At the rev-vdW-DF2//r2SCAN+rVV10 level, the etch step (*NH)(*O)2SiF + H2O(g) → (*O)2SiF(OH)···*NH2 (H2O adding across the Si-N back bond; NH in place of one of the site's O neighbours) on OH-terminated α-cristobalite SiO₂(101) (4.9 single silanols/nm²) (simulation cell with a 1.63 nm² cross-section parallel to the surface) (remark: r2SCAN+rVV10 missed its lab check on barriers) shows an E(TS) − E(adsorbed state) of 1.46 eV, an energy of the transition state relative to the isolated reactants of 0.83 eV and a reverse activation energy of 0.94 eV.
According to HSE06-D3(BJ)//r2SCAN+rVV10, the etch step (*Ge)2(*GeBr)GeBr + Br(g) → Ge-Br-Ge, with the radical bridging the two atoms whose bond has parted (Br• breaking the Ge-Ge dimer bond) on Ge(100)-(2×1) passivated with one Br per dimer atom (two per dimer) (simulation cell with a 1.28 nm² cross-section parallel to the surface) (remark: this method missed its lab check on barriers; a barrierless path may exist; semilocal DFT tends to lower or remove radicals' barriers; the saddle may be that of another motion) has a ΔE‡ relative to the initial state of 0.21 eV, a reverse activation energy of 0.73 eV and an overall activation barrier (maximum energy increase from any state to a subsequent one) of 0.21 eV.